1. WZ GaN(0001) between (0001)-oriented hafnium plates with no voltage across them, 8 cation planes thick, hcp Hf strained to fit the film, single domain, at the interface that the polarization points away from: r2SCAN+rVV10 (remark: not checked against measurements; an interface reacted) interplanar distance from the film's interfacial cation layer to the nearest electrode plane 2.13 Å, buckling Δz of the first electrode plane 0.00 Å, σ_Bader (electrode half next to the interface) 27.60 e/nm², Bader atomic charge averaged over the film's outermost N atoms -1.91 e, height of the film's outermost N atom relative to its last cation plane 3.39 Å
2. reaction MoCl5* + H* → MoCl4* + HCl* on Mo(321) precovered with 10.8 H per nm², slab cell with a surface area of 1.11 nm²: harmonic transition-state theory on optB88-vdW//rev-vdW-DF2 (remark: the same calculation in rev-vdW-DF2 missed its lab check on clean surfaces' barriers; the layer rearranges into a higher form than its reference, and a lower one may exist; it may split as it lands; only an estimate, as no saddle converged; may be too fast, as any rise to the separated fragments isn't counted) log10 of the site-normalized forward rate constant in s⁻¹ at unit coverages, 200 °C -0.8, log10 of the site-normalized forward rate constant in s⁻¹ at unit coverages, 300 °C 2.1, log10 of the site-normalized forward rate constant in s⁻¹ at unit coverages, 400 °C 4.1
3. Rh_Ru substitutional defect in amorphous Ru72B28, mean of the per-site values: r2SCAN (remark: this method missed its lab check; a learned potential made the glass; sites were chosen for an easy hop of the host's atom) difference in vacancy-mediated diffusion activation energy from Ru self-diffusion, taken as barrier difference less vacancy binding energy -0.31 eV
4. (2×1) Si(100) with H on every dimer atom, one each, etch step (*Si)SiF3 → *SiF + SiF2(g) (SiF2 leaving; once the site has reacted with 2 HF), 1.18 nm² slab cell: r2SCAN+rVV10 (remark: not checked against measurements) reaction energy with the products still adsorbed 1.90 eV